| crystal | symmetry | theory | reflectivity for light of wavelength 450 nm [%] | reflectivity for light of wavelength 550 nm [%] | reflectivity for light of wavelength 633 nm [%] | reflectivity for light of wavelength 650 nm [%] |
|---|---|---|---|---|---|---|
| AcAmN2 | R-3m | DFT (r2SCAN) | 28 | 33 | 28 | 27 |
| Au₁₂CuZn₃ | P4/mmm | DFT (r2SCAN) | 50 | 50 | 85 | 86 |
| Sr2CaPd | Cmcm | DFT (r2SCAN) | 40 | 62 | 66 | 67 |
| Ag₃Al₃Ga | P6₃/m | DFT (r2SCAN) | 78 | 79 | 80 | 81 |